1. YAu2In4 (space group P21/m): r2SCAN bulk resistivity times mean free path along the axis where the product is largest 34.3 ×10⁻¹⁶ Ω m²
2. ScRh2Si3 (space group I4/mmm): r2SCAN bulk resistivity times mean free path along the axis where the product is largest 79.0 ×10⁻¹⁶ Ω m²
3. ZrPdCuAl (space group P-3m1): r2SCAN bulk resistivity times mean free path along the axis where the product is largest 37.7 ×10⁻¹⁶ Ω m²
4. Sr3Zn2Ge2 (space group C2/m): r2SCAN bulk resistivity times mean free path along the axis where the product is largest 62.6 ×10⁻¹⁶ Ω m²